First-principles data

compound & symmetry & case & method & result \\
\hline
monoclinic TlInSe & C2/m, no. 12 & (001) biaxial strain, ε = +1.5% & HSE06 & density of states within about 0.2 eV of the Fermi energy 0.120 states/eV per atom \\
orthorhombic Zr$_{2}$CoSi$_{2}$ & Immm, no. 71 & - & vdW-DF & density of states within about 0.2 eV of the Fermi energy 0.621 states/eV per atom \\
tetragonal HfFeSi & P4/nmm, no. 129 & - & r²SCAN & density of states within about 0.2 eV of the Fermi energy 0.516 states/eV per atom; polycrystalline shear modulus in the Voigt-Reuss-Hill approximation 90.66 GPa; VRH-averaged elastic modulus E 228.5 GPa; stiffness matrix element C11 263.6 GPa; stiffness matrix element C12 81.19 GPa; stiffness matrix element C13 117.9 GPa \\
alpha-molybdenum diboride & P6/mmm, no. 191 & ε_[1$\bar{1}$00] = +0.5%, uniaxial & HSE06 & density of states within about 0.2 eV of the Fermi energy 0.395 states/eV per atom; ⟨v$_{F}$⟩ 7.826 10⁵ m/s; strain energy E$_{s}$ 0.291 meV per atom; uniaxial normal stress (compression negative) 2.195 GPa \\
monoclinic Tl$_{2}$AsGeH & P2$_{1}$/m, no. 11 & - & vdW-DF-cx & density of states within about 0.2 eV of the Fermi energy 0.200 states/eV per atom \\
Sn3Ge2 & Imm2 & -1.5% uniaxial strain along [001] & PBEsol & density of states within about 0.2 eV of the Fermi energy 0.090 states/eV per atom; strain energy E$_{s}$ 1.112 meV per atom; uniaxial normal stress (compression negative) -0.724 GPa \\
monoclinic Co$_{3}$Cu$_{7}$ & Cm, no. 8 & - & PBEsol & density of states within about 0.2 eV of the Fermi energy 0.714 states/eV per atom; degree of spin polarisation around E$_{F}$ -51.98 %; largest local magnetic moment (spin contribution) 1.570 μ_B \\
cubic LaYAl$_{2}$ & Fm$\bar{3}$m, no. 225 & - & HSE06 & density of states within about 0.2 eV of the Fermi energy 0.250 states/eV per atom \\
tetragonal W$_{4}$Fe & I4/m, no. 87 & - & r2SCAN+rVV10 & density of states within about 0.2 eV of the Fermi energy 0.536 states/eV per atom; degree of spin polarisation around E$_{F}$ 25.31 %; largest local magnetic moment (spin contribution) 2.539 μ_B \\
cubic Mo$_{3}$Mg & Pm$\bar{3}$n, no. 223 & lattice fixed to that of Mo$_{3}$Zn & HSE06 & density of states within about 0.2 eV of the Fermi energy 0.666 states/eV per atom; polycrystalline shear modulus in the Voigt-Reuss-Hill approximation 90.44 GPa; VRH-averaged elastic modulus E 242.3 GPa; stiffness matrix element C11 452.3 GPa; stiffness matrix element C12 151.7 GPa; stiffness matrix element C44 63.56 GPa \\
Ti6CuTeSe & P-6 & - & HISS+SOC & density of states within about 0.2 eV of the Fermi energy 0.323 states/eV per atom \\
hexagonal Ti$_{2}$AlO & P6$_{3}$/mmc, no. 194 & - & PBEsol & density of states within about 0.2 eV of the Fermi energy 0.592 states/eV per atom; polycrystalline shear modulus in the Voigt-Reuss-Hill approximation 95.08 GPa; VRH-averaged elastic modulus E 239.2 GPa; stiffness matrix element C11 272.4 GPa; stiffness matrix element C12 80.63 GPa; stiffness matrix element C13 124.2 GPa \\
tetragonal triuranium silicide & I4/mmm, no. 139 & relaxed from C2/m & r²SCAN & density of states within about 0.2 eV of the Fermi energy 1.826 states/eV per atom; total energy with respect to the Fmmm structure 0.000 meV per atom \\
tetragonal TaRuCo$_{2}$ & I4/mmm, no. 139 & (001) biaxial strain, ε = +1.6% & mBEEF & density of states within about 0.2 eV of the Fermi energy 0.722 states/eV per atom; ⟨v$_{F}$⟩ 3.269 10⁵ m/s \\
trigonal PtCu$_{2}$Al$_{3}$ & P$\bar{3}$m1, no. 164 & - & HSE06 & density of states within about 0.2 eV of the Fermi energy 0.163 states/eV per atom \\
monoclinic AgCu$_{2}$Sn$_{4}$ & C2/m, no. 12 & - & r²SCAN & density of states within about 0.2 eV of the Fermi energy 0.354 states/eV per atom \\